First-principles data

r²SCAN predicts that Hf2InNTi (P4/mmm) has a real relative permittivity (n² − k²) at 633 nm of 7.0 and an imaginary part of the relative permittivity at 633 nm of 17.

r²SCAN gives rock-salt americium monosulfide a real relative permittivity (n² − k²) at 633 nm of 1.7 and an imaginary part of the relative permittivity at 633 nm of 7.0.